First-principles data

We ran r2SCAN on YPtAgAu (space group F-43m) and found that its average interband ε₂ between 800 and 2500 nm is 52.